First-principles data

baddeleyite-type HfO2, point defect C_{O}, on the O site with 3 Hf neighbours at a mean 2.08 Å, net spin 0 μB at charge +4 and 1 μB at charge +3, in a metastable form at charge +4 by DD-r²SCAN (remark: it has rearranged away from the named sites; such values missed their lab check) → relaxation energy (charge +4, from the geometry of charge +3) 1.43 eV, Huang Rhys factor (charge +4, from the geometry of charge +3) 38, effective phonon energy (charge +4, along the +4/+3 configuration coordinate) 33 meV, relaxation energy (charge +3, from the geometry of charge +4) 1.42 eV, Huang Rhys factor (charge +3, from the geometry of charge +4) 38, effective phonon energy (charge +3, along the +4/+3 configuration coordinate) 33 meV